SnMo2O7 in No. 14 by r²SCAN+rVV10 => volume 11.7 Å³ per atom
chromium(III) telluride in No. 163 by r2SCAN meta-GGA => energy of formation -0.46 eV per atom
Zr2N in No. 141, no spin by r2SCAN meta-GGA => density 6.62 g/cm³, cohesive energy 6.76 eV/atom, states at Fermi level 0.412 per eV per atom
MnFeSi in No. 62 by r2SCAN meta-GGA => shear modulus 83 GPa, Young's modulus 214 GPa
K2Ag3AuTe3 in C2/m by r²SCAN+rVV10 => energy of formation -0.51 eV per atom
Zn4TiO5 in No. 31 by r²SCAN+U => energy of formation -1.97 eV per atom
BiV3O6 in No. 33 by r²SCAN+U+rVV10 => density 6.57 g/cm³, energy above competing phases 137 meV/atom
Co2Ni in No. 63 by r2SCAN meta-GGA => density 9.23 g/cm³, energy above competing phases 15 meV/atom, cohesive energy 4.71 eV/atom, states at Fermi level 0.67 per eV per atom
Fe2O(AsO4) in No. 15 by r²SCAN+U => largest atomic moment 3.95 μB, magnetisation 0.00 T, lead of parallel spins over the best other order -56 meV per magnetic atom
Sr2LaCoO5 in No. 68 by r²SCAN+U => largest atomic moment 2.78 μB, magnetisation 0.00 T, lead of parallel spins over the best other order -5 meV per magnetic atom
Ba2NiAs2 in No. 68 by r2SCAN meta-GGA => density 5.66 g/cm³, energy above competing phases 67 meV/atom, cohesive energy 3.89 eV/atom, states at Fermi level 0.29 per eV per atom
Ti6Pt2CN in No. 148 by the RPA on formation and cohesion (on r²SCAN's orbitals) (remark: from hcp Ti) => formation energy by the RPA -1.05 eV per atom
Ti3AlN in No. 63 by r2SCAN meta-GGA => calculated band gap 0.00 eV
Fe5V4O15 in C2/c by HSE06 hybrid DFT => mean altermagnetic splitting in HSE06 0.122 eV
MnRhZrO5 in No. 9 by r²SCAN+U => energy of formation -2.29 eV per atom
Ac2CoN2 in No. 139 by GGA-PBEsol => bulk modulus 111 GPa